Calculated properties

Crystal; Case; Functional; Remark; Reaction energy ΔE per +/− charge pair deposited on the surfaces of the adsorbate-free slab, with H2O as reactant (negative if downhill) [eV]
free-standing (111) slab of polar orthorhombic (Pca21) ZrO2 with 10 cation layers; polar direction c, 46 Å² surface cell with 1 H⁺ attached to the negative face and 1 OH⁻ to the positive face; r²SCAN+rVV10; "not checked against measurements; the bare film is only metastable"; -3.288